monoclinic NiPtGeO₅ (space group P2₁/c, #14) by r²SCAN+U (remark: the magnetic order is undecided) -> largest atomic moment 1.66 μB, magnetisation 0.29 T, lead of parallel spins over the best other order 0.0 meV per magnetic atom
orthorhombic Y₃MgSn₂ (space group Cmcm, #63) by DFT (r2SCAN) -> largest atomic moment 0.27 μB, magnetisation 0.06 T, size of the spin polarisation at Fermi level 40 %, lead of parallel spins over the best other order 10 meV per magnetic atom
NiAs-type NiTe (space group P63/mmc) by r²SCAN+rVV10 (remark: the magnetic order is undecided) -> largest atomic moment 0.31 μB, magnetisation 0.00 T, size of the spin polarisation at Fermi level 0.00 %, lead of parallel spins over the best other order -0.8 meV per magnetic atom
AlCr7O12 (space group R3) by r²SCAN+U -> largest atomic moment 2.44 μB, magnetisation 0.18 T, lead of parallel spins over the best other order -47 meV per magnetic atom
tetragonal CaY₃Co₄C₄ (space group P4̄2m, #111) by DFT (r2SCAN) -> largest atomic moment 1.45 μB, magnetisation 0.00 T, size of the spin polarisation at Fermi level 0.00 %, lead of parallel spins over the best other order -66 meV per magnetic atom
BaFe4As4 (space group Pmm2) by DFT (r2SCAN) -> largest atomic moment 2.81 μB, magnetisation 0.00 T, size of the spin polarisation at Fermi level 0.00 %, lead of parallel spins over the best other order -126 meV per magnetic atom
Ba3RuO5 (space group P4/ncc) by DFT (r2SCAN) -> largest atomic moment 0.89 μB, magnetisation 0.00 T, lead of parallel spins over the best other order -21 meV per magnetic atom
monoclinic MgCrC₂O₆ (space group C2/m, #12) by r²SCAN+U+rVV10 (remark: the magnetic order is undecided) -> largest atomic moment 2.46 μB, magnetisation 0.00 T, lead of parallel spins over the best other order 0.0 meV per magnetic atom